detailed balance with unit sticking on rev-vdW-DF2 run on adsorbed SiClF3 on the Si-terminated (011) facet of PtSi (axes chosen so that b < a < c) (remark: this method missed its lab check on binding energies) finished: log10 k_des(200 °C) in s⁻¹ = 13.4, log10 k_des(300 °C) in s⁻¹ = 13.7, log10 k_des(400 °C) in s⁻¹ = 13.8
detailed balance with unit sticking on rev-vdW-DF2 run on SiF2 adsorbed on Si/Ti-terminated C54-TiSi2(131) (axes a < b < c) (remark: this method missed its lab check on binding energies) finished: log10 k_des(200 °C) in s⁻¹ = -8.6, log10 k_des(300 °C) in s⁻¹ = -4.1, log10 k_des(400 °C) in s⁻¹ = -1.0
detailed balance with unit sticking on rev-vdW-DF2 run on SiF2 adsorbed on Ru/Si-terminated CsCl-type RuSi(110) (remark: this method missed its lab check on binding energies) finished: log10 k_des(200 °C) in s⁻¹ = -7.1, log10 k_des(300 °C) in s⁻¹ = -3.0, log10 k_des(400 °C) in s⁻¹ = -0.1
detailed balance with unit sticking on RPBE//rev-vdW-DF2 run on cyclo-C(CHCH2)CHCHCHCHCH adsorbed on Mo(110) (remark: the same calculation in rev-vdW-DF2 missed its lab check on binding energies) finished: log10 k_des(200 °C) in s⁻¹ = -0.9, log10 k_des(300 °C) in s⁻¹ = 2.7, log10 k_des(400 °C) in s⁻¹ = 5.2
detailed balance with unit sticking on optB88-vdW//rev-vdW-DF2 run on cyclo-C(CH2CH3)CH2CH2CH2CH adsorbed on Ru(10-11) (remark: the same calculation in rev-vdW-DF2 missed its lab check on binding energies) finished: log10 k_des(200 °C) in s⁻¹ = -0.1, log10 k_des(300 °C) in s⁻¹ = 3.1, log10 k_des(400 °C) in s⁻¹ = 5.3
detailed balance with unit sticking on RPBE//rev-vdW-DF2 run on AlHCl2 adsorbed on an aluminum-terminated γ-TiAl(110) slab (remark: the same calculation in rev-vdW-DF2 missed its lab check on binding energies) finished: log10 k_des(200 °C) in s⁻¹ = 3.6, log10 k_des(300 °C) in s⁻¹ = 5.9, log10 k_des(400 °C) in s⁻¹ = 7.5
detailed balance with unit sticking on rev-vdW-DF2 run on AlCpCl2 adsorbed on Al/Ir-terminated IrAl(110) (remark: this method missed its lab check on binding energies) finished: log10 k_des(200 °C) in s⁻¹ = -13.7, log10 k_des(300 °C) in s⁻¹ = -7.9, log10 k_des(400 °C) in s⁻¹ = -3.9
detailed balance with unit sticking on optB88-vdW//rev-vdW-DF2 run on CH3C(CH2)CH3 surface species on a Mo3Si(110) slab with silicon termination (remark: the same calculation in rev-vdW-DF2 missed its lab check on binding energies) finished: log10 k_des(200 °C) in s⁻¹ = 9.9, log10 k_des(300 °C) in s⁻¹ = 10.9, log10 k_des(400 °C) in s⁻¹ = 11.6
detailed balance with unit sticking on optB88-vdW//rev-vdW-DF2 run on Rh(MeCp)(chd) adsorbed on Rh(111), chd: 1,3-cyclohexadiene (remark: the same calculation in rev-vdW-DF2 missed its lab check on binding energies) finished: log10 k_des(200 °C) in s⁻¹ = 2.8, log10 k_des(300 °C) in s⁻¹ = 5.3, log10 k_des(400 °C) in s⁻¹ = 7.0
detailed balance with unit sticking on r²SCAN+rVV10//rev-vdW-DF2 run on O2 adsorbed on Si-terminated hexagonal MoSi2(10-11) (remark: the same calculation in rev-vdW-DF2 missed its lab check on binding energies) finished: log10 k_des(200 °C) in s⁻¹ = -13.5, log10 k_des(300 °C) in s⁻¹ = -8.3, log10 k_des(400 °C) in s⁻¹ = -4.7
detailed balance with unit sticking on rev-vdW-DF2 run on IrH(PF3)4 on Ir(111) (remark: this method missed its lab check on binding energies; some starts fell apart, so it may be short-lived) finished: log10 k_des(200 °C) in s⁻¹ = 11.4, log10 k_des(300 °C) in s⁻¹ = 12.5, log10 k_des(400 °C) in s⁻¹ = 13.2
detailed balance with unit sticking on r²SCAN+rVV10//rev-vdW-DF2 run on cyclo[CH2CH2CH2CH2CHCH] adsorbed on Al-terminated Al3Ti(110) (remark: the same calculation in rev-vdW-DF2 missed its lab check on binding energies) finished: log10 k_des(200 °C) in s⁻¹ = 10.3, log10 k_des(300 °C) in s⁻¹ = 11.3, log10 k_des(400 °C) in s⁻¹ = 11.9